Calculated properties

When tetragonal Ba₄Ge₃O₁₀ (space group I4/mmm) (uniaxial strain ∥ [110]: -0.75%) is calculated with PET-MAD-S 1.6+D3(BJ) (machine-learned potential) (remark: without LO-TO splitting), the ω_max(Γ) is 613 1/cm.
When cubic GaHfLiPd (space group F4̄3m) (using the LiTiPdGa cell parameters) is calculated with PBEsol (remark: without LO-TO splitting), the ω_max(Γ) is 444 1/cm.
When orthorhombic LaLu₃O₆ (space group Pmn2₁) (biaxially strained by +1% in the (100) plane) is calculated with r2SCAN (remark: without LO-TO splitting), the ω_max(Γ) is 594 1/cm.
We ran r2SCAN on rhombohedral O₆PbSn₂Sr (space group R3) (uniaxial strain ∥ [0001]: +0.8%) (remark: without LO-TO splitting) and found that its ω_max(Γ) is 611 1/cm.